## Fe2PtNi (Pmmm), +2% biaxial strain in the (001) plane
EAM (force field) results
strain energy E_s: 7.261 meV/atom
direction-averaged in-plane stress σ_ip (positive for tension): 4.893 GPa

## 1T-titanium disulfide (P-3m1), -1% (0001) biaxial strain
LDA results
strain energy E_s: 1.924 meV/atom
direction-averaged in-plane stress σ_ip (positive for tension): -1.740 GPa